SnBiInTe4, two-dimensional structure
functional: PBEsol
remark: doubtful
IP: 4.78 eV

gallium monosulfide, two-dimensional structure, at the lattice parameters of GaSe
functional: HSE06@PBE
IP: 6.55 eV

copper difluoride, two-dimensional structure
functional: LDA
IP: 7.78 eV

Sn2SiGeSe8, sheet
functional: PW91
IP: 5.80 eV

germanium(II) selenide, two-dimensional structure
functional: PBE
IP: 4.58 eV

ReNbS2Te2, two-dimensional structure, both in-plane lattice constants changed by +2.4%
functional: HSE06
remark: doubtful
IP: 4.66 eV

WS2, sheet, +1.5% biaxial strain in its plane
functional: rVV10
IP: 5.75 eV

W2SSe3, sheet
functional: PBE0@PBE
remark: doubtful
IP: 5.96 eV

molybdenum(IV) telluride, two-dimensional structure
functional: PBE+SOC
IP: 4.74 eV

zirconium(IV) selenide, two-dimensional structure, at the lattice parameters of PtSe2
functional: revPBE
IP: 5.47 eV

ordered W0.5Mo0.5Se2, two-dimensional structure
functional: PBE
IP: 5.16 eV

InGa5Te5Se, two-dimensional structure, both in-plane lattice constants changed by +2.25%
functional: HSE06@PBE
remark: doubtful
IP: 5.74 eV

ordered In0.75Ga0.25Se0.75S0.25, two-dimensional structure
functional: vdW-DF2
remark: doubtful
IP: 6.01 eV

ordered WS1.5Se0.5, two-dimensional structure
functional: HSE03
remark: doubtful
IP: 6.02 eV

cadmium dibromide, two-dimensional structure, at the lattice parameters of CdCl2
functional: PBE
IP: 7.06 eV

ordered GaTe0.5Se0.25S0.25, two-dimensional structure
functional: PBEsol
remark: doubtful
IP: 5.47 eV

Mg3Pb2SiCl18, two-dimensional structure
functional: HSE06@PBE
IP: 8.93 eV

ScGe2SbSe5, two-dimensional structure, both in-plane lattice constants changed by +3%
functional: PBE
remark: doubtful
IP: 5.27 eV

PbO, sheet, +6% uniaxial strain in its plane, at right angles to a shortest lattice vector, other dimensions held
functional: PBE
IP: 4.38 eV

tin(II) oxide, two-dimensional structure, uniaxial strain εxx = +4.8%, x ∥ shortest lattice vector
functional: LDA
IP: 5.66 eV

Ga3As2N, sheet, on the lattice of Ga3P2N
functional: r2SCAN
IP: 4.89 eV

WSeTe, two-dimensional structure
functional: LDA
remark: doubtful
IP: 5.54 eV

ordered TiSe1.5S0.5, two-dimensional structure
functional: PBE+rVV10L
IP: 6.13 eV

dibismuth tritelluride, two-dimensional structure
functional: PBEsol
IP: 5.41 eV

BiSbS3, sheet, +1.5% biaxial strain in its plane
functional: PBE
remark: doubtful
IP: 6.21 eV

Hf2ZrS4Se2, two-dimensional structure
functional: PBEsol
IP: 5.95 eV

GeSSe, sheet, -2.4% uniaxial strain in its plane, at right angles to a shortest lattice vector
functional: r2SCAN
remark: doubtful
IP: 5.76 eV

Sn2SSe3, sheet
functional: PBE
IP: 6.05 eV

ordered InTe0.5Se0.5, two-dimensional structure
functional: LDA
remark: doubtful
IP: 5.44 eV

silicon(IV) fluoride, two-dimensional structure
functional: PBE0
IP: 12.90 eV

ZrSnS4, two-dimensional structure, uniaxially strained in-plane by +3%, normal to a shortest lattice vector
functional: PBEsol
IP: 6.48 eV

Fe2SbPSe6, two-dimensional structure
functional: r2SCAN
remark: doubtful
IP: 4.53 eV